DFT results

1. Ba2Pt6SnGe (C2/m): r²SCAN bare intraband plasma frequency ħω_p 3.32 eV, minimum unscreened ħω_p over polarizations 2.80 eV, lowest plasmon energy ħω_pl 11.46 eV, solar absorptance α_s (opaque) 45 %, T_vis of a 10 nm film 24 %, spectral width of the indefinite-permittivity range 0.00 eV
2. BiPdS (P213): r²SCAN bare intraband plasma frequency ħω_p 2.46 eV, lowest plasmon energy ħω_pl 17.99 eV, solar absorptance α_s (opaque) 49 %, T_vis of a 10 nm film 27 %, mean ε2 over 800–2500 nm (interband only, no Drude term) 29